DFT results

Q: What does PBEsol give for monoclinic hafnium manganese iron germanide HfMn3Fe3Ge6 (P2, No. 3) ([100] axis strained uniaxially by -1%)?
A: The longest distance from Ge to its first shell of neighbours is 2.733 Å and the mean transverse strain is 0.224 %.